Simulation summary

At the r2SCAN meta-GGA level, an O atom (bonded to 2 In, 1 Ga and 2 Zn; to 1 In, 1 Ga and 2 Zn without the defect; 3.50 Å from the defect) at an O vacancy holding one H (charge -1; as H on metal; the missing O was bonded to 1 In, 1 Ga and 2 Zn; nearest metals In at 1.9 Å, Ga at 1.9 Å, Zn at 2.4 Å, Zn at 2.4 Å and Zn at 3.4 Å) in amorphous oxide with a metal composition of In:Ga:Zn = 2:1:3 (remark: not checked against measurements; a learned potential made the glass; it may ionize in a larger cell; metals trap two of the electrons, and in HSE06 such forms are almost never as stable as charge +1; without the cell's charged background, about 0.2 eV higher per unit of positive charge; with the core hole its sign may differ) shows an initial-state chemical shift of the O 1s binding energy from its mean in the defect-free film of 0.07 eV and a change in the atom's initial-state O 1s binding energy on introducing the defect of -0.41 eV.
According to r2SCAN meta-GGA, an O atom (neighbours Ga at 1.83 Å (which has 5 O), Ga at 1.93 Å (5 O), In at 2.15 Å (5 O); 1.93 Å from the defect) at an O vacancy holding one H (charge -1; as H on metal; the missing O was bonded to 1 In and 2 Ga; nearest metals Ga at 1.6 Å, Ga at 2.2 Å, In at 2.5 Å, Ga at 2.7 Å and Ga at 3.5 Å) in amorphous In-Ga-Zn oxide (In:Ga:Zn = 2:3:1) (remark: not checked against measurements; a learned potential made the glass; it may ionize in a larger cell; metals trap two of the electrons, and in HSE06 such forms are almost never as stable as charge +1; without the cell's charged background, about 0.2 eV higher per unit of positive charge; with the core hole its sign may differ) has an initial-state chemical shift of the O 1s binding energy from its mean in the defect-free film of -0.53 eV and a change in the atom's initial-state O 1s binding energy on introducing the defect of -1.17 eV.
According to r2SCAN meta-GGA, an O atom (bonded to 4 In; 2.86 Å from the defect) at an O vacancy holding two H (charge +2; as one H on metal and a hydroxyl; the missing O was bonded to 2 In and 2 Zn; nearest metals Zn at 1.9 Å, In at 2.2 Å, In at 2.2 Å, Zn at 2.6 Å and Zn at 3.5 Å) in amorphous oxide with a metal composition of In:Ga:Zn = 2:1:1 (remark: not checked against measurements; a learned potential made the glass; without the cell's charged background, about 0.2 eV higher per unit of positive charge; with the core hole its sign may differ) has an initial-state chemical shift of the O 1s binding energy from its mean in the defect-free film of 0.20 eV and a change in the atom's initial-state O 1s binding energy on introducing the defect of 0.21 eV.
According to r2SCAN meta-GGA, an O atom (bonded to 1 In, 1 Ga and 2 Zn; 3.69 Å from the defect) at interstitial H (charge -1; as a hydroxyl; nearest metals Zn at 2.3 Å, In at 2.6 Å, Ga at 2.7 Å, In at 2.8 Å and Ga at 2.8 Å) in amorphous oxide with a metal composition of In:Ga:Zn = 1:1:4 (remark: not checked against measurements; a learned potential made the glass; it may ionize in a larger cell; metals trap two of the electrons, and in HSE06 such forms are almost never as stable as charge +1; without the cell's charged background, about 0.2 eV higher per unit of positive charge; with the core hole its sign may differ) has an initial-state chemical shift of the O 1s binding energy from its mean in the defect-free film of -0.07 eV and a change in the atom's initial-state O 1s binding energy on introducing the defect of -0.17 eV.
According to r2SCAN meta-GGA, an O atom (bonded to 3 Zn; 2.77 Å from the defect) at interstitial H (charge +1; as a hydroxyl; nearest metals Zn at 2.3 Å, Zn at 2.4 Å, Zn at 2.5 Å, Zn at 2.7 Å and Zn at 3.0 Å) in Ga-Zn-O in the amorphous phase (Ga:Zn at. ratio 1:5) (remark: not checked against measurements; a learned potential made the glass; without the cell's charged background, about 0.2 eV higher per unit of positive charge; with the core hole its sign may differ) has an initial-state chemical shift of the O 1s binding energy from its mean in the defect-free film of -0.89 eV and a change in the atom's initial-state O 1s binding energy on introducing the defect of 0.05 eV.
At the r2SCAN meta-GGA level, an O atom (bonded to 1 Ga and 2 Zn; 2.97 Å from the defect) (the lower in shift of 2 such) at an O vacancy holding one H (charge +1; as H on metal; the missing O was bonded to 2 Ga and 2 Zn; nearest metals Zn at 1.8 Å, Zn at 2.0 Å, Ga at 2.5 Å, Zn at 3.0 Å and Ga at 3.0 Å) in Ga-Zn-O in the amorphous phase (Ga:Zn at. ratio 1:1) (remark: not checked against measurements; a learned potential made the glass; without the cell's charged background, about 0.2 eV higher per unit of positive charge; with the core hole its sign may differ) shows an initial-state chemical shift of the O 1s binding energy from its mean in the defect-free film of -0.53 eV and a change in the atom's initial-state O 1s binding energy on introducing the defect of 0.07 eV.
At the r2SCAN meta-GGA level, an O atom (bonded to 1 In and 2 Ga; 3.05 Å from the defect) at an O vacancy holding two H (charge 0; as two H on metals; the missing O was bonded to 2 In and 1 Zn; nearest metals In at 2.0 Å, In at 2.4 Å, Zn at 3.2 Å, Ga at 3.3 Å and Ga at 3.6 Å) in amorphous form of InGaZnO4 (remark: not checked against measurements; a learned potential made the glass; with the core hole its sign may differ) shows an initial-state chemical shift of the O 1s binding energy from its mean in the defect-free film of 0.07 eV and a change in the atom's initial-state O 1s binding energy on introducing the defect of -0.06 eV.
At the r2SCAN meta-GGA level, an O atom (bonded to 2 In and 1 Zn; 2.58 Å from the defect) at interstitial H (charge -1; as H on metal; nearest metals In at 2.1 Å, In at 2.2 Å, In at 2.2 Å, In at 2.9 Å and Zn at 2.9 Å) in amorphous In-Ga-Zn oxide (In:Ga:Zn = 5:1:6) (remark: not checked against measurements; a learned potential made the glass; usually not the lowest form at this charge; without the cell's charged background, about 0.2 eV higher per unit of positive charge; with the core hole its sign may differ) shows an initial-state chemical shift of the O 1s binding energy from its mean in the defect-free film of -0.35 eV and a change in the atom's initial-state O 1s binding energy on introducing the defect of -0.19 eV.